Computed values

Calculations on tetragonal Cs2Si2S5 [I-42m, no. 121] with HSEsol yield a calculated minimum direct energy gap of 3.79 eV, a ρ of 2.90 g/cm³ and an energy above the convex hull of competing phases of 28 meV per atom. With DFT-HSE06, we obtain for orthorhombic Li2Tl2GeTe4 [Fmm2, no. 42] a calculated minimum direct energy gap of 1.01 eV.